PBEsol predicts that Ni₄₈Al₁₂C₄₀ as a non-crystalline solid (liquid-quenched) (remark: some light atoms bonded to each other; not fully relaxed; a learned potential made the glass) has a minimum Al–Al interatomic distance of 2.68 Å, a smallest distance between aluminum and carbon atoms of 1.95 Å, a smallest distance between aluminum and nickel atoms of 2.31 Å, a minimum C–C interatomic distance of 1.31 Å, a smallest distance between carbon and nickel atoms of 1.79 Å and a minimum Ni–Ni interatomic distance of 2.27 Å.